crystal  space group  functional  V/N [Å³ per atom]
AlGa2N2P  I-4m2  PET-OMAD-S (machine-learned potential)  13.5
L12 Au3Ni  -  EAM (force field)  15.6
As2MgSn  R3m  MACE-MPA-0 (machine-learned potential)  28.7
CdMgS4Zn2  Cm  LDA  21.0